DFT results

crystal	symmetry	system	functional	remark	result
full-Heusler MnFe2Si	-	vanadium dopant on a Fe site, 1 in 16	r2SCAN	doubtful: the cells may be in different spin or electronic states, so their differences needn't come from the stated change	electronic DOS in a window of about ±0.4 eV centered on the Fermi energy 0.561 states/eV per atom; spin polarization P close to the Fermi level 84.93 %
Nb2MoGa2	No. 127	neutral H interstitial defect, 30-atom cell	LDA	-	electronic DOS in a window of about ±0.4 eV centered on the Fermi energy 0.475 states/eV per atom
Ti4AgCu3Al4	No. 38	neutral Al vacancy defect (next to 1 Ag, 2 Al, 3 Cu and 6 Ti), 36-atom cell	PBEsol	-	electronic DOS in a window of about ±0.4 eV centered on the Fermi energy 0.862 states/eV per atom; spin polarization P close to the Fermi level -0.15 %; highest spin moment of any atom 0.945 μB
Sn5Te7	No. 164	Bi dopant on a Sn site (site 2 of 3), 1 in 15	SCAN+rVV10	-	electronic DOS in a window of about ±0.4 eV centered on the Fermi energy 0.484 states/eV per atom
WV2O6	P42/mnm	Sn substituting for V, 1 in 8	HSE06	-	electronic DOS in a window of about ±0.4 eV centered on the Fermi energy 0.121 states/eV per atom; spin polarization P close to the Fermi level 67.32 %; M_tot per cell 15 μB; highest spin moment of any atom 1.723 μB
RhCo2Ag	P3m1	Zn substituting for Co (next to 9 Co and 3 Rh), 1 in 18	PBEsol	-	electronic DOS in a window of about ±0.4 eV centered on the Fermi energy 0.964 states/eV per atom; spin polarization P close to the Fermi level -31.73 %; M_tot per cell 33.06 μB; highest spin moment of any atom 1.819 μB
ordered ZrIn0.5Al0.5	No. 123	neutral Al antisite on the In site, 32-atom cell	HSE06	doubtful: the average over energy may be far from the value at the Fermi level itself, and can even change the other way	electronic DOS in a window of about ±0.4 eV centered on the Fermi energy 0.522 states/eV per atom
TiNi3Si4	No. 26	-	HSE06	-	electronic DOS in a window of about ±0.4 eV centered on the Fermi energy 0.306 states/eV per atom
Mg2RhGa	No. 194	neutral native Rh interstitial, 32-atom cell	r2SCAN+SOC	-	electronic DOS in a window of about ±0.4 eV centered on the Fermi energy 0.400 states/eV per atom
Co2PdNi	No. 156	Cu dopant on a Pd site (next to 3 Co and 9 Pd), 12.5% Cu	OFR2	doubtful: the average over energy may be far from the value at the Fermi level itself, and can even change the other way	electronic DOS in a window of about ±0.4 eV centered on the Fermi energy 1.025 states/eV per atom
TiRhCoZn	F-43m	neutral Ti vacancy, 32-atom cell	PBEsol	-	electronic DOS in a window of about ±0.4 eV centered on the Fermi energy 0.558 states/eV per atom
cubic Laves phase TiCo2	-	Hf dopant on a Co site, 1 in 16	PBEsol	-	electronic DOS in a window of about ±0.4 eV centered on the Fermi energy 1.395 states/eV per atom
MoCr4Pt	No. 216	neutral H interstitial defect, 24-atom cell	PBEsol	-	electronic DOS in a window of about ±0.4 eV centered on the Fermi energy 0.879 states/eV per atom
W5AlN6	No. 156	neutral W vacancy defect (site 1 of 5), 48-atom cell	GAM	-	electronic DOS in a window of about ±0.4 eV centered on the Fermi energy 0.502 states/eV per atom
Sr2MoAlO6	No. 225	-	OFR2	-	electronic DOS in a window of about ±0.4 eV centered on the Fermi energy 0.310 states/eV per atom; spin polarization P close to the Fermi level 76.92 %; highest spin moment of any atom 0.827 μB
Ca6Ag16N	Im-3m	-	r2SCAN+D3(BJ)-ATM	-	electronic DOS in a window of about ±0.4 eV centered on the Fermi energy 0.353 states/eV per atom
Ca2MgPt4Al3	No. 115	-	PBEsol	-	electronic DOS in a window of about ±0.4 eV centered on the Fermi energy 0.420 states/eV per atom
Pd5BiSe	P4/mmm	neutral Bi vacancy, 28-atom cell	HSE06	doubtful: the average over energy may be far from the value at the Fermi level itself, and can even change the other way	electronic DOS in a window of about ±0.4 eV centered on the Fermi energy 0.452 states/eV per atom
Ta4Mo3	No. 166	neutral Mo antisite on the Ta site (site 1 of 2), 28-atom cell	r2SCAN	-	electronic DOS in a window of about ±0.4 eV centered on the Fermi energy 0.702 states/eV per atom
PdAu12Ag3	P4/mmm	-	r2SCAN	-	electronic DOS in a window of about ±0.4 eV centered on the Fermi energy 0.295 states/eV per atom
Fe2Co5Si	No. 55	neutral Fe vacancy defect, 32-atom cell	LDA	-	electronic DOS in a window of about ±0.4 eV centered on the Fermi energy 1.059 states/eV per atom; spin polarization P close to the Fermi level -32.36 %; M_tot per cell 41.48 μB; highest spin moment of any atom 2.535 μB
NiB	No. 15	Cl dopant on a B site, 1 in 16	LDA	-	electronic DOS in a window of about ±0.4 eV centered on the Fermi energy 0.419 states/eV per atom
CuTi2Bi3	No. 115	-	r2SCAN	-	electronic DOS in a window of about ±0.4 eV centered on the Fermi energy 0.729 states/eV per atom
NbSn3S8	-	neutral Nb-on-Sn antisite (site 1 of 2) in a sheet, 36-atom cell	HSE06	-	electronic DOS in a window of about ±0.4 eV centered on the Fermi energy 0.072 states/eV per atom
BaCaGa2Si2	No. 194	-	r2SCAN+SOC	-	electronic DOS in a window of about ±0.4 eV centered on the Fermi energy 0.367 states/eV per atom
Sr2Pd3AlSi4	No. 21	Pt dopant on a Pd site (5-fold site), 1 in 9	PBEsol	-	electronic DOS in a window of about ±0.4 eV centered on the Fermi energy 0.367 states/eV per atom
Zr6Bi2As	No. 157	In dopant on a Bi site, 1 in 6	LDA	-	electronic DOS in a window of about ±0.4 eV centered on the Fermi energy 0.771 states/eV per atom
Ca2CuGa3Al4	No. 115	neutral Ga vacancy defect (5-fold site), 30-atom cell	N12	-	electronic DOS in a window of about ±0.4 eV centered on the Fermi energy 0.339 states/eV per atom
W2MoAl8	No. 12	-	PBEsol	doubtful: the average over energy may be far from the value at the Fermi level itself, and can even change the other way	electronic DOS in a window of about ±0.4 eV centered on the Fermi energy 0.224 states/eV per atom
SrAu3Ag2	P6/mmm	neutral Ag-on-Au antisite, 36-atom cell	r2SCAN	-	electronic DOS in a window of about ±0.4 eV centered on the Fermi energy 0.371 states/eV per atom
1T-VS2	No. 164	Sn dopant on a S site, 1 in 18	LDA	-	electronic DOS in a window of about ±0.4 eV centered on the Fermi energy 0.746 states/eV per atom; spin polarization P close to the Fermi level 0.31 %; M_tot per cell 4.417 μB; highest spin moment of any atom 1.141 μB
Ge5Se6	No. 12	-	mBEEF	-	electronic DOS in a window of about ±0.4 eV centered on the Fermi energy 0.394 states/eV per atom